## neutral Tc atom interacting with a neutral Ru atom in vacuum, lowest electronic state found, head-on collision, by centre-of-mass energy
scalar-relativistic r²SCAN results
remark: not checked against measurements; r2SCAN's free Tc atom has a configuration that isn't the lowest in CCSD(T)
apsis of the collision at 1 eV: 1.650 Å
apsis of the collision at 3 eV: 1.596 Å
apsis of the collision at 10 eV: 1.482 Å
apsis of the collision at 30 eV: 1.326 Å
apsis of the collision at 100 eV: 1.112 Å
apsis of the collision at 300 eV: 0.905 Å